When In4Pd6SnPb in C2/m is calculated with GAM, the DOS within ~0.4 eV of E_F is 0.307 states/eV per atom.

We ran AM05 on Y2FeC in Immm (ferromagnetic) and found that its DOS within ~0.4 eV of E_F is 0.861 states/eV per atom, its DOS spin polarization near E_F is -3.03 % and its highest spin moment of any atom is 0.730 μB.

When Au2GaTe3 in Cc is calculated with DFT (r2SCAN), the DOS within ~0.4 eV of E_F is 0.378 states/eV per atom.

When Ba4AgAu2Bi in R3m (R3m order with 50% unlike pairs) is calculated with DFT (r2SCAN), the DOS within ~0.4 eV of E_F is 0.577 states/eV per atom and the energy relative to the R-3m ordering is 0.863 meV atom⁻¹.